compound & functional & Bader charge on Pt [e] \\
\hline
half-Heusler HfPtSn & DFT (r2SCAN) & -2.01 \\